DFT results

At the B3LYP-D4/C-PCM with 12 explicit outer waters level, the aqueous [Y(C5H7O2)(H2O)6]²⁺ ion (dodecahedral, singlet, ligand bound by 2 carbonyl O; ligand, in any protonation state: acetylacetonate) shows a mean bond length from Y to the ligand's carbonyl O of 2.346 Å, a mean Y–O(water) bond distance of 2.426 Å, a no. of H-bonds donated to outer H₂O of 11 and a H-bond count with outer waters (solute as acceptor) of 5.